Computed values

r2SCAN run on ZnTa2O6 (P42/mnm) finished: electronic permittivity = 5.10, lowest optical vibration at Γ = 28 cm⁻¹, highest vibration at Γ, with the longitudinal shift = 890 cm⁻¹
r2SCAN run on SrMgGe (Pnma) finished: electronic permittivity = 16.07, lowest optical vibration at Γ = 82 cm⁻¹, highest vibration at Γ, with the longitudinal shift = 258 cm⁻¹
r2SCAN run on halite (NaCl) finished: electronic permittivity = 2.43; vs expt.: electronic permittivity 2.25 (cubic)
r2SCAN run on Cs2K8U5O20 (I4/mmm) finished: electronic permittivity = 3.65